DFT-PBE predicts that Mn2HfSi2 (Pbcm) has a lattice parameter a of 7.503 Å, a unit-cell parameter b of 7.134 Å and a length of lattice vector c of 5.061 Å.
DFT-r2SCAN predicts that YIn3 (Fm-3m) (at 3 GPa) has a lattice parameter a of 7.347 Å, a calculated density of 7.259 g/cm^3, an average nearest-neighbour interatomic distance of 3.181 Å and an avg. NN distance at the In site (8 neighbors) of 3.181 Å.
DFT-PBEsol gives wurtzite AlP (P63mc) (at 0.5 GPa) a lattice parameter a of 3.854 Å, a length of lattice vector c of 6.328 Å, a calculated density of 2.364 g/cm^3, an average nearest-neighbour interatomic distance of 2.362 Å, a minimum first-shell distance around P of 2.362 Å and a maximum distance from P to its first-shell neighbors of 2.372 Å. In experiments on AlP (zincblende, F-43m) at ambient pressure, the density is 2.424 g/cm³ (calculated from unit cell).
PBE+D3(BJ) predicts that NbPBr (P-6m2) has a lattice parameter a of 3.262 Å, a length of lattice vector c of 12.57 Å, a calculated density of 5.843 g/cm^3, an average nearest-neighbour interatomic distance of 2.582 Å, a minimum first-shell distance around P of 2.513 Å and a maximum distance from P to its first-shell neighbors of 2.513 Å.
PBE+D3(BJ) gives VAsO5 (Pmn21) a lattice parameter a of 3.596 Å, a unit-cell parameter b of 4.673 Å, a length of lattice vector c of 10.95 Å, a calculated density of 3.717 g/cm^3, an average nearest-neighbour interatomic distance of 1.715 Å and a minimum first-shell distance around O of 1.584 Å.
DFT-PBE gives Zn3S2Te (I-4m2) a lattice parameter a of 4.037 Å, a length of lattice vector c of 16.97 Å, a calculated density of 4.658 g/cm^3, an average nearest-neighbour interatomic distance of 2.432 Å, a minimum first-shell distance around Zn of 2.393 Å and a maximum distance from Zn to its first-shell neighbors of 2.614 Å.
DFT-PBEsol gives La2AlNiO6 (P4/mmm) (-1% biaxial strain in the (001) plane) a lattice parameter a of 3.758 Å, a length of lattice vector c of 7.566 Å, a calculated density of 7.140 g/cm^3, an average nearest-neighbour interatomic distance of 2.031 Å, a minimum first-shell distance around O of 1.879 Å and a maximum distance from O to its first-shell neighbors of 1.903 Å.
DFT-PBEsol predicts that Nb2PtPdSi2 (Pmn2_1) (+1% biaxial strain in the (001) plane) has a lattice parameter a of 3.822 Å, a unit-cell parameter b of 6.462 Å, a length of lattice vector c of 7.316 Å, a calculated density of 9.990 g/cm^3, an average nearest-neighbour interatomic distance of 2.483 Å and a minimum first-shell distance around Nb of 2.655 Å.
DFT-PBE gives Hf2SnSiO8 (I-4m2) a lattice parameter a of 6.747 Å, a length of lattice vector c of 6.417 Å, a calculated density of 7.183 g/cm^3, an average nearest-neighbour interatomic distance of 1.852 Å, a minimum first-shell distance around Si of 1.659 Å and a maximum distance from Si to its first-shell neighbors of 1.659 Å.
DFT-r2SCAN gives InAlN2 (Cm) (+1.2% biaxial strain in the (100) plane) a lattice parameter a of 12.09 Å, a unit-cell parameter b of 3.346 Å, a length of lattice vector c of 5.853 Å, a calculated density of 5.410 g/cm^3, an average nearest-neighbour interatomic distance of 1.967 Å and a minimum first-shell distance around In of 2.112 Å.
DFT-PBE gives ordered Hf0.25Ti0.75Si (P2_1/m) a lattice parameter a of 6.648 Å, a unit-cell parameter b of 3.684 Å, a length of lattice vector c of 10.17 Å, a calculated density of 5.791 g/cm^3, an average nearest-neighbour interatomic distance of 2.511 Å and a lattice angle β of the conventional cell of 90.52 °.
DFT-PBE predicts that eta-Cu2In (at 6 GPa) has a lattice parameter a of 4.398 Å, a length of lattice vector c of 5.274 Å, a calculated density of 9.096 g/cm^3, an average nearest-neighbour interatomic distance of 2.572 Å and a mean first-shell distance at the Cu site of 2.786 Å. In the lab, Cu2In (NiAs type, P63/mmc) at ambient pressure shows a = 4.27, c = 5.24 Å.